Relaxed structures from a DFT study of Te on Si's site near the interface of pseudomorphic Si0.75Ge0.25 on Si(001)

They can include metastable forms and reference structures, such as a clean host or a free molecule. Learned potentials proposed many of the starting structures, and made any amorphous part.

A periodic cell (Ge30Si209Te, charge +1, net moment 1 μB), relaxed in HSE06:
240
Lattice="12.174 0 0 0 12.174 0 0 0 32.9198" pbc="T T T"
Si 7.915 0.598 0.679
Si 11.564 1.855 0.685
Si 3.038 3.031 0.704
Si 6.679 4.287 0.682
Ge 10.344 5.474 0.706
Si 1.83 6.683 0.702
Si 5.469 7.926 0.699
Ge 9.121 9.134 0.707
Ge 0.631 10.306 0.683
Si 4.27 11.564 0.707
Si 6.107 6.109 2.045
Ge 0.014 0.025 2.077
Si 3.661 1.214 2.07
Ge 7.311 2.443 2.072
Si 10.971 3.633 2.096
Si 2.406 4.848 2.051
Si 9.752 7.308 2.111
Si 1.232 8.477 2.1
Si 4.855 9.738 2.077
Si 8.47 10.979 2.078
Si 5.47 1.795 3.449
Si 0.604 4.274 3.449
Ge 4.249 5.496 3.427
Si 7.912 6.71 3.425
Si 6.668 10.354 3.448
Si 1.867 0.608 3.454
Si 9.166 3.029 3.464
Si 11.582 7.891 3.464
Si 3.04 9.135 3.455
Ge 10.306 11.568 3.485
Si 6.09 0.003 4.826
Ge 8.535 4.877 4.841
Si 0.005 6.076 4.844
Si 3.609 7.318 4.828
Si 7.292 8.517 4.772
Si 10.973 9.705 4.812
Si 2.467 10.974 4.81
Si 9.723 1.246 4.88
Ge 1.213 2.432 4.855
Ge 4.871 3.624 4.865
Si 7.89 0.645 6.204
Si 10.386 5.461 6.239
Si 1.822 6.68 6.211
Ge 5.479 7.882 6.189
Ge 9.131 9.078 6.183
Ge 0.619 10.364 6.205
Si 4.262 11.617 6.184
Si 11.539 1.821 6.255
Si 3.032 3.046 6.272
Si 6.71 4.25 6.25
Si 12.171 0.021 7.626
Si 3.658 1.222 7.604
Si 7.309 2.438 7.605
Si 10.968 3.645 7.62
Si 2.428 4.874 7.606
Si 6.082 6.05 7.607
Si 9.714 7.245 7.597
Si 1.205 8.496 7.566
Ge 4.883 9.787 7.58
Ge 8.547 10.981 7.59
Si 1.834 0.617 8.964
Si 5.481 1.849 8.961
Si 9.139 3.02 8.972
Si 0.619 4.262 8.987
Si 4.262 5.441 8.964
Si 7.902 6.643 8.96
Ge 11.542 7.922 8.977
Ge 3.003 9.15 8.981
Si 6.716 10.368 8.971
Si 10.377 11.574 9.012
Si 1.246 2.434 10.332
Si 8.504 4.833 10.325
Ge 7.334 8.52 10.341
Ge 6.122 0.028 10.365
Si 9.734 1.21 10.356
Si 4.867 3.644 10.354
Si 0.006 6.077 10.351
Ge 3.66 7.267 10.38
Si 10.952 9.762 10.4
Si 2.374 10.985 10.365
Ge 11.592 1.789 11.736
Si 3.055 3.007 11.717
Si 6.71 4.208 11.709
Ge 10.318 5.508 11.728
Si 1.781 6.715 11.739
Si 5.5 7.917 11.744
Ge 4.223 11.578 11.749
Si 7.957 0.622 11.778
Si 9.139 9.165 11.771
Si 0.605 10.347 11.759
Si 2.227 4.795 12.974
Si 6.312 6.126 12.983
Si 7.31 2.432 13.135
Si 9.71 7.345 13.13
Si 1.233 8.534 13.12
Si 8.539 10.971 13.149
Si 3.622 1.232 13.158
Ge 10.931 3.646 13.164
Ge 4.893 9.72 13.182
Si 0.011 12.134 13.161
Si 1.823 0.581 14.518
Si 5.5 1.744 14.473
Si 9.078 3.06 14.546
Si 0.599 4.246 14.547
Te 4.253 5.496 14.507
Ge 11.556 7.959 14.514
Si 3.006 9.159 14.533
Si 6.748 10.353 14.549
Si 10.357 11.557 14.521
Si 7.948 6.714 14.552
Ge 9.714 1.215 15.919
Ge 1.21 2.408 15.926
Si 8.535 4.885 15.914
Ge 0.013 6.087 15.935
Si 7.323 8.53 15.912
Si 10.943 9.779 15.933
Si 2.42 10.963 15.916
Si 6.085 12.148 15.914
Ge 4.972 3.406 16.094
Si 3.581 7.523 16.09
Si 7.874 0.597 17.309
Si 11.544 1.825 17.332
Si 10.332 5.471 17.314
Si 5.523 7.947 17.316
Si 9.133 9.134 17.293
Si 0.601 10.361 17.288
Si 4.251 11.561 17.273
Si 3.007 3.018 17.37
Si 6.78 4.29 17.352
Si 1.817 6.704 17.366
Si 3.654 1.187 18.684
Si 7.32 2.426 18.685
Si 10.95 3.655 18.677
Si 2.443 4.873 18.696
Si 6.088 6.104 18.674
Si 9.736 7.311 18.659
Si 1.203 8.55 18.68
Si 4.87 9.761 18.667
Si 8.509 10.952 18.663
Si 12.17 12.171 18.671
Si 1.818 0.598 20.039
Si 5.479 1.83 20.031
Si 9.139 3.037 20.049
Si 0.602 4.265 20.035
Si 4.271 5.484 20.041
Si 7.918 6.708 20.03
Si 11.554 7.92 20.032
Si 3.044 9.139 20.024
Si 6.695 10.356 20.036
Si 10.339 11.562 20.023
Si 6.091 0.008 21.393
Si 9.745 1.209 21.396
Si 1.217 2.435 21.387
Si 4.872 3.653 21.393
Si 8.52 4.874 21.387
Si 12.171 6.094 21.388
Si 3.651 7.314 21.387
Si 7.3 8.528 21.392
Si 10.945 9.743 21.39
Si 2.433 10.953 21.396
Si 11.569 1.824 22.749
Si 3.041 3.047 22.744
Si 6.698 4.263 22.748
Si 10.346 5.481 22.744
Si 1.824 6.7 22.743
Si 5.476 7.917 22.747
Si 0.602 10.346 22.746
Si 4.261 11.57 22.746
Si 7.916 0.61 22.751
Si 9.124 9.134 22.751
Si 0.001 -0.001 24.107
Si 3.651 1.221 24.102
Si 7.307 2.437 24.106
Si 10.955 3.654 24.102
Si 2.432 4.873 24.101
Si 6.085 6.089 24.103
Si 9.737 7.306 24.104
Si 1.213 8.523 24.105
Si 4.869 9.743 24.103
Si 8.519 10.959 24.11
Si 1.827 0.612 25.462
Si 5.478 1.827 25.459
Si 9.132 3.044 25.463
Si 0.607 4.264 25.459
Si 4.259 5.479 25.458
Si 7.913 6.695 25.461
Si 11.562 7.913 25.463
Si 3.041 9.135 25.458
Si 6.693 10.349 25.464
Si 10.348 11.568 25.464
Si 6.083 0.001 26.819
Si 9.739 1.22 26.823
Si 1.217 2.439 26.818
Si 4.868 3.653 26.815
Si 8.519 4.868 26.819
Si 12.171 6.088 26.82
Si 3.65 7.307 26.812
Si 7.305 8.521 26.817
Si 10.956 9.74 26.82
Si 2.436 10.96 26.817
Si 7.909 0.609 28.175
Si 11.567 1.831 28.178
Si 3.045 3.046 28.174
Si 6.691 4.258 28.175
Si 10.344 5.475 28.175
Si 1.827 6.699 28.172
Si 5.478 7.91 28.168
Si 9.13 9.133 28.176
Si 0.611 10.35 28.173
Si 4.258 11.568 28.178
Si 0.005 0.003 29.53
Si 3.651 1.222 29.535
Si 7.298 2.432 29.535
Si 10.956 3.654 29.541
Si 2.437 4.874 29.529
Si 6.078 6.084 29.529
Si 9.733 7.301 29.528
Si 1.221 8.525 29.53
Si 4.872 9.735 29.524
Si 8.52 10.96 29.534
Si 1.828 0.61 30.893
Si 5.473 1.827 30.901
Si 9.123 3.039 30.891
Si 0.616 4.265 30.89
Si 4.256 5.48 30.897
Si 7.902 6.696 30.881
Si 11.564 7.908 30.875
Si 3.054 9.125 30.887
Si 6.691 10.349 30.886
Si 10.352 11.574 30.884
Si 1.22 2.438 32.25
Si 8.494 4.866 32.232
Si 0.02 6.098 32.24
Si 7.274 8.514 32.237
Si 10.953 9.735 32.215
Si 2.475 10.96 32.235
Si 9.743 1.218 32.255
Si 4.856 3.654 32.259
Si 3.65 7.304 32.263
Si 6.086 12.17 32.253

A periodic cell (Ge30Si209Te, charge +1, net moment 1 μB), relaxed in HSE06:
240
Lattice="12.174 0 0 0 12.174 0 0 0 32.9198" pbc="T T T"
Si 7.915 0.598 0.678
Si 11.564 1.855 0.684
Si 3.038 3.03 0.703
Si 6.679 4.287 0.681
Ge 10.344 5.474 0.706
Si 1.831 6.683 0.701
Si 5.469 7.926 0.699
Ge 9.121 9.134 0.706
Ge 0.631 10.306 0.682
Si 4.271 11.564 0.707
Si 6.107 6.109 2.045
Ge 0.014 0.025 2.076
Si 3.662 1.214 2.069
Ge 7.311 2.443 2.072
Si 10.971 3.632 2.096
Si 2.407 4.848 2.051
Si 9.752 7.308 2.111
Si 1.232 8.476 2.099
Si 4.856 9.738 2.077
Si 8.47 10.979 2.078
Si 5.471 1.794 3.449
Si 0.605 4.274 3.449
Ge 4.25 5.495 3.427
Si 7.912 6.709 3.425
Si 6.668 10.353 3.448
Si 1.868 0.608 3.453
Si 9.166 3.028 3.464
Si 11.583 7.89 3.463
Si 3.041 9.134 3.455
Ge 10.306 11.568 3.484
Si 6.09 0.002 4.826
Ge 8.535 4.877 4.84
Si 0.006 6.075 4.843
Si 3.61 7.317 4.828
Si 7.293 8.516 4.772
Si 10.974 9.705 4.811
Si 2.469 10.973 4.81
Si 9.723 1.245 4.88
Ge 1.214 2.431 4.854
Ge 4.871 3.624 4.865
Si 7.89 0.643 6.205
Si 10.386 5.461 6.237
Si 1.822 6.679 6.211
Ge 5.48 7.882 6.189
Ge 9.133 9.078 6.182
Ge 0.62 10.363 6.204
Si 4.263 11.616 6.184
Si 11.541 1.819 6.253
Si 3.033 3.045 6.271
Si 6.71 4.249 6.25
Si 12.172 0.019 7.624
Si 3.658 1.221 7.604
Si 7.309 2.437 7.605
Si 10.968 3.645 7.616
Si 2.429 4.874 7.606
Si 6.083 6.05 7.608
Si 9.717 7.246 7.596
Si 1.206 8.494 7.565
Ge 4.884 9.786 7.581
Ge 8.547 10.98 7.591
Si 1.834 0.614 8.963
Si 5.481 1.847 8.961
Si 9.141 3.019 8.969
Si 0.617 4.262 8.983
Si 4.263 5.44 8.965
Si 7.904 6.645 8.956
Ge 11.544 7.92 8.979
Ge 3.004 9.147 8.981
Si 6.715 10.366 8.974
Si 10.379 11.572 9.011
Si 1.241 2.434 10.326
Si 8.51 4.835 10.318
Ge 7.334 8.517 10.344
Ge 6.122 0.027 10.367
Si 9.735 1.208 10.354
Si 4.869 3.642 10.354
Si 0.01 6.075 10.353
Ge 3.662 7.265 10.383
Si 10.953 9.761 10.401
Si 2.373 10.982 10.363
Ge 11.592 1.788 11.736
Si 3.049 3.005 11.709
Si 6.718 4.211 11.699
Ge 10.32 5.508 11.728
Si 1.786 6.71 11.745
Si 5.501 7.914 11.749
Ge 4.221 11.574 11.749
Si 7.958 0.622 11.777
Si 9.139 9.165 11.773
Si 0.606 10.345 11.76
Si 2.225 4.784 12.976
Si 6.329 6.122 12.98
Si 3.596 1.226 13.144
Si 7.333 2.444 13.122
Si 9.713 7.346 13.131
Si 1.235 8.531 13.121
Ge 10.937 3.648 13.164
Ge 4.892 9.718 13.185
Si 8.536 10.971 13.151
Si 0.005 12.13 13.161
Si 1.814 0.576 14.519
Ge 5.487 1.782 14.499
Si 9.086 3.064 14.546
Si 0.6 4.244 14.549
Te 4.26 5.492 14.523
Ge 11.558 7.959 14.516
Si 3.007 9.153 14.537
Si 10.353 11.556 14.522
Si 7.954 6.715 14.553
Si 6.746 10.355 14.553
Ge 9.717 1.217 15.919
Ge 1.221 2.409 15.928
Si 8.524 4.881 15.916
Ge 0.008 6.085 15.936
Si 7.321 8.53 15.914
Si 10.942 9.778 15.934
Si 2.422 10.961 15.918
Si 6.092 12.134 15.94
Si 4.944 3.483 16.081
Si 3.577 7.523 16.105
Si 7.882 0.595 17.317
Si 11.55 1.828 17.332
Si 3.038 3.036 17.35
Si 6.743 4.285 17.33
Si 10.324 5.469 17.315
Si 5.523 7.948 17.322
Si 9.132 9.134 17.294
Si 0.601 10.362 17.289
Si 4.25 11.557 17.282
Si 1.809 6.703 17.372
Si 3.659 1.198 18.676
Si 7.31 2.43 18.676
Si 10.949 3.655 18.677
Si 2.443 4.872 18.696
Si 6.086 6.101 18.674
Si 9.735 7.311 18.66
Si 1.2 8.552 18.683
Si 4.869 9.759 18.675
Si 8.514 10.95 18.669
Si 12.171 12.173 18.671
Si 1.822 0.606 20.032
Si 5.479 1.83 20.032
Si 9.132 3.041 20.041
Si 0.602 4.265 20.035
Si 4.268 5.486 20.042
Si 7.916 6.706 20.03
Si 11.551 7.921 20.035
Si 3.042 9.138 20.028
Si 6.696 10.357 20.04
Si 10.342 11.563 20.026
Si 6.091 0.009 21.395
Si 9.74 1.213 21.391
Si 1.216 2.436 21.387
Si 4.872 3.654 21.392
Si 8.519 4.874 21.386
Si 12.171 6.095 21.388
Si 3.649 7.314 21.391
Si 7.299 8.527 21.392
Si 10.945 9.744 21.393
Si 2.434 10.959 21.392
Si 11.566 1.826 22.746
Si 3.041 3.048 22.744
Si 6.697 4.264 22.748
Si 10.346 5.481 22.743
Si 1.823 6.701 22.745
Si 5.476 7.917 22.748
Si 0.604 10.349 22.745
Si 4.261 11.572 22.746
Si 7.915 0.612 22.752
Si 9.123 9.135 22.752
Si -0.001 0.002 24.105
Si 3.65 1.223 24.102
Si 7.306 2.438 24.106
Si 10.955 3.654 24.102
Si 2.432 4.874 24.102
Si 6.085 6.09 24.104
Si 9.737 7.306 24.104
Si 1.214 8.525 24.104
Si 4.868 9.744 24.103
Si 8.518 10.96 24.11
Si 1.825 0.613 25.46
Si 5.477 1.828 25.459
Si 9.131 3.045 25.463
Si 0.606 4.265 25.46
Si 4.259 5.48 25.458
Si 7.913 6.696 25.461
Si 11.562 7.915 25.462
Si 3.041 9.135 25.458
Si 6.692 10.35 25.464
Si 10.347 11.568 25.464
Si 6.082 0.002 26.819
Si 9.739 1.22 26.823
Si 1.216 2.44 26.818
Si 4.868 3.653 26.815
Si 8.519 4.868 26.819
Si 12.171 6.089 26.819
Si 3.65 7.308 26.812
Si 7.305 8.522 26.817
Si 10.956 9.741 26.819
Si 2.434 10.961 26.816
Si 7.909 0.61 28.175
Si 11.567 1.831 28.178
Si 3.045 3.047 28.174
Si 6.691 4.258 28.175
Si 10.344 5.475 28.175
Si 1.827 6.7 28.172
Si 5.478 7.91 28.168
Si 9.13 9.133 28.176
Si 0.611 10.351 28.173
Si 4.258 11.568 28.177
Si 0.005 0.003 29.53
Si 3.651 1.223 29.535
Si 7.298 2.432 29.535
Si 10.956 3.655 29.541
Si 2.437 4.875 29.529
Si 6.078 6.084 29.529
Si 9.733 7.302 29.528
Si 1.221 8.526 29.53
Si 4.872 9.736 29.523
Si 8.52 10.96 29.534
Si 1.828 0.61 30.893
Si 5.473 1.827 30.901
Si 9.124 3.039 30.891
Si 0.617 4.265 30.89
Si 4.256 5.48 30.897
Si 7.902 6.696 30.881
Si 11.564 7.908 30.875
Si 3.054 9.125 30.887
Si 6.691 10.349 30.886
Si 10.352 11.574 30.884
Si 1.22 2.438 32.25
Si 8.494 4.866 32.232
Si 0.02 6.098 32.24
Si 7.274 8.515 32.237
Si 10.953 9.735 32.214
Si 2.475 10.96 32.234
Si 9.743 1.218 32.254
Si 4.856 3.654 32.259
Si 3.65 7.304 32.262
Si 6.086 12.17 32.253

A periodic cell (Ge30Si209Te), relaxed in HSE06:
240
Lattice="12.174 0 0 0 12.174 0 0 0 32.9198" pbc="T T T"
Si 7.916 0.598 0.679
Si 11.564 1.855 0.685
Si 3.039 3.03 0.704
Si 6.68 4.287 0.682
Ge 10.345 5.473 0.706
Si 1.831 6.682 0.702
Si 5.47 7.925 0.7
Ge 9.122 9.133 0.707
Ge 0.632 10.306 0.683
Si 4.271 11.564 0.707
Si 6.107 6.108 2.046
Ge 0.015 0.024 2.077
Si 3.663 1.213 2.069
Ge 7.312 2.443 2.073
Si 10.972 3.632 2.097
Si 2.407 4.848 2.052
Si 9.752 7.307 2.112
Si 1.232 8.476 2.101
Si 4.856 9.737 2.078
Si 8.47 10.978 2.078
Si 5.471 1.794 3.45
Ge 4.25 5.495 3.428
Si 7.912 6.709 3.426
Si 6.668 10.353 3.448
Si 1.869 0.607 3.453
Si 9.167 3.029 3.465
Si 0.605 4.274 3.45
Si 11.583 7.889 3.465
Si 3.04 9.134 3.456
Ge 10.306 11.567 3.485
Si 6.091 0.002 4.827
Ge 8.535 4.877 4.843
Si 0.006 6.074 4.845
Si 3.61 7.317 4.83
Si 7.292 8.516 4.773
Si 10.973 9.703 4.811
Si 2.468 10.973 4.811
Si 9.725 1.245 4.879
Ge 1.216 2.43 4.855
Ge 4.872 3.623 4.867
Si 7.892 0.645 6.204
Si 10.387 5.46 6.241
Si 1.823 6.679 6.213
Ge 5.48 7.881 6.192
Ge 9.132 9.077 6.183
Ge 0.619 10.362 6.205
Si 4.263 11.616 6.184
Si 11.542 1.819 6.254
Si 3.034 3.045 6.274
Si 6.711 4.249 6.253
Si 0 0.019 7.626
Si 3.661 1.22 7.604
Si 7.311 2.437 7.605
Si 10.972 3.643 7.618
Si 2.43 4.873 7.608
Si 6.082 6.049 7.611
Si 9.713 7.244 7.599
Si 1.206 8.494 7.567
Ge 4.882 9.787 7.58
Ge 8.547 10.981 7.59
Si 1.836 0.615 8.963
Si 5.484 1.848 8.961
Si 9.144 3.019 8.969
Si 0.621 4.26 8.988
Si 4.262 5.44 8.969
Si 7.903 6.642 8.962
Ge 11.541 7.919 8.979
Ge 3.003 9.148 8.982
Si 6.716 10.368 8.97
Si 10.379 11.573 9.012
Si 1.25 2.433 10.333
Si 8.506 4.83 10.325
Ge 7.331 8.52 10.343
Ge 6.122 0.027 10.368
Si 9.736 1.209 10.355
Si 4.87 3.64 10.357
Si 0.007 6.075 10.353
Ge 3.66 7.267 10.387
Si 10.951 9.761 10.401
Si 2.374 10.984 10.366
Ge 11.594 1.791 11.737
Si 3.054 3.009 11.719
Si 6.715 4.206 11.707
Ge 10.318 5.507 11.73
Si 1.779 6.713 11.74
Si 5.504 7.912 11.748
Si 7.958 0.622 11.779
Si 9.137 9.163 11.772
Si 0.605 10.346 11.76
Ge 4.223 11.576 11.754
Si 2.221 4.793 12.966
Si 6.323 6.119 12.973
Si 7.308 2.431 13.133
Si 9.706 7.344 13.132
Si 1.238 8.533 13.118
Si 8.539 10.969 13.149
Si 3.622 1.233 13.156
Ge 10.933 3.646 13.168
Ge 4.893 9.714 13.182
Si 0.012 12.135 13.161
Si 1.823 0.584 14.518
Si 5.499 1.746 14.472
Si 9.073 3.062 14.546
Si 0.604 4.248 14.544
Te 4.252 5.501 14.503
Si 7.945 6.712 14.549
Ge 11.559 7.957 14.514
Si 3.006 9.158 14.537
Si 6.749 10.349 14.549
Si 10.356 11.557 14.521
Ge 9.712 1.216 15.918
Ge 1.21 2.412 15.927
Si 8.533 4.887 15.915
Ge 0.016 6.084 15.937
Si 7.322 8.524 15.914
Si 10.942 9.778 15.932
Si 2.42 10.963 15.914
Si 6.083 12.15 15.91
Ge 4.978 3.4 16.101
Si 3.57 7.536 16.107
Si 7.87 0.598 17.307
Si 11.544 1.827 17.331
Si 10.331 5.473 17.314
Si 5.518 7.95 17.316
Si 9.13 9.134 17.291
Si 0.601 10.361 17.287
Si 4.25 11.563 17.271
Si 3.009 3.021 17.368
Si 6.78 4.291 17.352
Si 1.813 6.708 17.37
Si 3.651 1.19 18.68
Si 7.32 2.429 18.683
Si 10.95 3.656 18.677
Si 2.439 4.874 18.692
Si 6.089 6.106 18.67
Si 9.733 7.312 18.659
Si 1.199 8.55 18.681
Si 4.87 9.762 18.663
Si 8.508 10.953 18.661
Si 12.169 12.171 18.67
Si 1.818 0.599 20.04
Si 5.478 1.832 20.027
Si 9.139 3.037 20.05
Si 0.602 4.266 20.035
Si 4.269 5.486 20.036
Si 7.915 6.709 20.03
Si 11.549 7.924 20.036
Si 3.042 9.14 20.021
Si 6.693 10.358 20.037
Si 10.338 11.563 20.023
Si 6.091 0.011 21.392
Si 9.746 1.21 21.396
Si 1.216 2.436 21.387
Si 4.872 3.655 21.39
Si 8.519 4.875 21.385
Si 12.169 6.096 21.387
Si 3.649 7.315 21.385
Si 7.299 8.529 21.391
Si 10.94 9.745 21.392
Si 2.432 10.953 21.396
Si 7.915 0.613 22.75
Si 11.569 1.824 22.749
Si 3.041 3.049 22.742
Si 6.697 4.264 22.745
Si 10.345 5.482 22.743
Si 1.823 6.702 22.741
Si 5.475 7.918 22.745
Si 0.601 10.346 22.744
Si 4.261 11.571 22.744
Si 9.121 9.137 22.752
Si 0.001 0 24.106
Si 3.651 1.223 24.101
Si 7.306 2.439 24.105
Si 10.954 3.655 24.102
Si 2.431 4.875 24.099
Si 6.085 6.09 24.101
Si 9.736 7.307 24.104
Si 1.212 8.523 24.104
Si 4.868 9.744 24.101
Si 8.517 10.961 24.111
Si 1.827 0.612 25.461
Si 5.478 1.828 25.458
Si 9.131 3.046 25.463
Si 0.607 4.265 25.459
Si 4.258 5.48 25.456
Si 7.912 6.696 25.461
Si 11.561 7.914 25.463
Si 3.041 9.135 25.457
Si 6.691 10.35 25.464
Si 10.347 11.569 25.464
Si 6.082 0.002 26.819
Si 9.739 1.22 26.822
Si 1.217 2.439 26.817
Si 4.868 3.654 26.814
Si 8.519 4.869 26.818
Si 12.171 6.088 26.82
Si 3.65 7.307 26.811
Si 7.304 8.522 26.817
Si 10.956 9.741 26.819
Si 2.436 10.96 26.817
Si 7.909 0.609 28.174
Si 11.567 1.831 28.177
Si 3.045 3.047 28.173
Si 6.691 4.258 28.174
Si 10.344 5.475 28.175
Si 1.827 6.7 28.171
Si 5.477 7.91 28.168
Si 9.129 9.133 28.175
Si 0.611 10.351 28.172
Si 4.258 11.568 28.178
Si 0.005 0.003 29.53
Si 3.651 1.223 29.536
Si 7.298 2.432 29.535
Si 10.956 3.654 29.541
Si 2.437 4.874 29.529
Si 6.078 6.084 29.529
Si 9.733 7.302 29.528
Si 1.221 8.526 29.53
Si 4.872 9.735 29.524
Si 8.521 10.96 29.534
Si 1.828 0.61 30.893
Si 5.474 1.827 30.901
Si 9.123 3.039 30.891
Si 0.617 4.265 30.89
Si 4.256 5.48 30.897
Si 7.902 6.696 30.881
Si 11.564 7.908 30.875
Si 3.055 9.125 30.887
Si 6.691 10.349 30.886
Si 10.352 11.574 30.884
Si 8.494 4.866 32.232
Si 0.021 6.098 32.24
Si 7.274 8.514 32.237
Si 10.954 9.735 32.215
Si 2.475 10.96 32.235
Si 9.743 1.218 32.254
Si 1.22 2.438 32.25
Si 4.856 3.653 32.26
Si 3.65 7.304 32.263
Si 6.087 12.17 32.253
